First-principles data

formula & symmetry & functional & result \\
\hline
BaAm(PO4)2 & C2/c & r2SCAN & c-axis electron effective mass 2.7 mₑ; electron m* (∥ b) 6.3 mₑ \\
RbFeCl₃·2H₂O & No. 54 & r2SCAN+U & hydrogen 1s occupation number per atom 0.4; centre of gravity of the occupied H 1s states with respect to the top of the valence band -8.28 eV; chlorine 3p occupation number per atom 5.7; centre of gravity of the occupied Cl 3p states with respect to the top of the valence band -2.45 eV \\
CrCoAs2 & P-3m1 & r2SCAN & R at λ = 450 nm 40 %; R at λ = 550 nm 44 %; R at λ = 633 nm 45 %; R at λ = 650 nm 44 % \\
LiAg2CuCl6 & P1 & r2SCAN+U & atomic volume 21.9 Å³ per atom \\
monoclinic CuTa$_{2}$Te$_{4}$ & Pm, monoclinic & r2SCAN & wavelength of the reflectance dip 680 nm; reflectance at the dip minimum 31 % \\
rhombohedral ordered Sc$_{2}$ZnIn$_{0.5}$Ga$_{0.5}$ & R-3m, rhombohedral & r2SCAN & bulk resistivity times mean free path along the axis where the product is largest 23.6 ×10⁻¹⁶ Ω m² \\
monoclinic Br$_{2}$Cs$_{2}$HfI$_{4}$ & C2/m, monoclinic & r2SCAN+rVV10 & V$_{zz}$ at the Br nucleus 14.4 ×10²¹ V/m²; Br quadrupolar asymmetry parameter η$_{Q}$ 0.33; modulus of the bromine nuclear quadrupole coupling e²Qq/h 107 MHz; highest-frequency Br NQR line 54.7 MHz \\
orthorhombic AlCu$_{5}$La$_{6}$ & Cmmm, orthorhombic & r2SCAN & aluminum 3p occupation number per atom 2.1; centroid of the occupied Al 3p PDOS (E$_{F}$ = 0) -1.52 eV \\